Calculated properties

Within r2SCAN meta-GGA, YAuZn2Al in Imm2, no. 44 is found to have a plasma frequency ωp of 5.88 eV, a Fermi velocity vF (rms) of 7.54 ×10⁵ m/s, a ρ0 × λ of 11.1 ×10⁻¹⁶ Ω m², a smallest intraband plasma frequency of 5.41 eV, a highest plasma frequency ωp in any direction of 6.17 eV and a best-axis ρλ of 10.0 ×10⁻¹⁶ Ω m².

Y2PdZn2 in C2/m, no. 12 was studied in r2SCAN meta-GGA, where its plasma frequency ωp equals 3.20 eV, its Fermi velocity vF (rms) equals 3.69 ×10⁵ m/s, its ρ0 × λ equals 19.5 ×10⁻¹⁶ Ω m², its smallest intraband plasma frequency equals 2.13 eV, its highest plasma frequency ωp in any direction equals 4.06 eV and its best-axis ρλ equals 12.7 ×10⁻¹⁶ Ω m².

Within r2SCAN+U, Ag3CrCl2F6 in C2/m, no. 12 is found to have a plasma frequency ωp of 0.91 eV, a Fermi velocity vF (rms) of 1.50 ×10⁵ m/s, a ρ0 × λ of 96.9 ×10⁻¹⁶ Ω m², a smallest intraband plasma frequency of 0.63 eV, a highest plasma frequency ωp in any direction of 1.29 eV and a best-axis ρλ of 52.2 ×10⁻¹⁶ Ω m².